Within r²SCAN, Y6SnSe3S2 (space group C2/m) is found to have an elastic tensor component C<sub>46</sub> of -12.0 GPa.